DFT results

When the reaction O-Ni(C5H5)* + H2S → O-Ni(SH)* + CpH (co-reactant's ligand exchange; following O-H* + NiCp2 → O-Ni(C5H5)* + CpH; the grafted Ni is bonded to one O of the surface) on hydroxylated α-cristobalite SiO₂(101) with 4.9 single silanols per nm² (1.63 nm² cell) is calculated with RPBE//r2SCAN+rVV10 (remark: not checked against measurements), the E_ads of the unreacted molecule (negative = bound) is -0.06 eV, the reaction energy with both reactants and products at infinite separation is 0.40 eV, the best-site reaction energy including product desorption, from separated reactants to separated products (best of the sites found) is 0.31 eV, the reaction energy from separated reactants to adsorbed products, before desorption is -0.42 eV and the energy required to desorb the gaseous product is 0.83 eV. We ran RPBE//r2SCAN+rVV10 on the etch step (*Ge)(*GeH)2GeI + I(g) → (*GeH)2GeI2 + *Ge• (I• breaking the Ge-Ge back bond) on Ge(110), with one H on each top Ge atom (1.36 nm² cell) (remark: not checked against measurements; without the halogen atom's spin-orbit coupling) and found that its adsorption energy E_ads prior to reaction, with negative values for exothermic adsorption is -0.32 eV and its energy change from the separated reactants to the product is -0.30 eV. We ran r2SCAN+rVV10 on the reaction N-H* + Al(iBu)3 → N-Al(iBu)2* + isobutane (first ligand exchange) on β-Si3N4(0001) with 6.0 NH2 and 6.0 NH per nm² (1.50 nm² cell) (remark: not checked against measurements) and found that its binding energy of the reactant to the surface (negative if bound) is -1.82 eV, its E_rxn (non-interacting reactants to non-interacting products) is -1.53 eV, its final-state energy with the by-product desorbed, referenced to the isolated reactants (best site found) is -1.88 eV, its reaction energy from isolated reactants to adsorbed products (before desorption) is -1.88 eV and its ΔE_des (gaseous product) is 0.35 eV.